{"formula": "IrHCl4", "sg": "C2/c", "xc": "r²SCAN+rVV10", "cell volume per atom [Å^3/atom]": 22.9}
{"formula": "Y3NiZn3Ge2", "sg": "P-62m, No. 189", "xc": "DFT-r2SCAN", "cell volume per atom [Å^3/atom]": 18.9}
{"formula": "Hf5TiFe6", "sg": "Immm, No. 71", "xc": "DFT-r2SCAN", "cell volume per atom [Å^3/atom]": 14.9}
{"formula": "ZrZnGa", "sg": "Pnma", "xc": "DFT-r2SCAN", "cell volume per atom [Å^3/atom]": 17.0}
{"formula": "RbKTi4(PO4)6", "sg": "R-3, No. 148", "xc": "DFT-r2SCAN", "cell volume per atom [Å^3/atom]": 13.0}
{"formula": "VBr2", "sg": "R-3m", "xc": "r²SCAN+U+rVV10", "cell volume per atom [Å^3/atom]": 25.7}
{"formula": "SrTiNiP2", "sg": "I-4m2, No. 119", "xc": "DFT-r2SCAN", "cell volume per atom [Å^3/atom]": 18.8}
{"formula": "Sc10Ge3Sb3", "sg": "P-62m", "xc": "DFT-r2SCAN", "cell volume per atom [Å^3/atom]": 21.5}